Simulation summary

MnCaCsCl$_{6}$ in C2, monoclinic, Se atom occupying a Cl lattice site (site 1 of 3), 1 in 18 by DFT (r2SCAN) → substitution energy 2.69 eV
Y3CuGa2Al3 in P-62m, (10-10) surface, 12.0 Å film by DFT (PBEsol) → surface energy 1.43 J/m2